Simulation summary

Formula, Space group, Case, Functional, Result
MgRh2Ni, I-4m2, -, r2SCAN, unit-cell edge length a 3.745 Å; c-axis lattice parameter 7.637 Å; density 8.955 g/cm3; ⟨d_NN⟩ 2.648 Å; minimum distance between any two atoms 2.648 Å
hcp Ni, -, "Ir substitutional (Ir_Ni), Ir doping level: 6.25%", PBEsol, unit-cell edge length a 2.471 Å; c-axis lattice parameter 4.044 Å; average nearest-neighbor distance at the 12-coordinate dopant site 2.494 Å; change in average atomic volume 2.696 %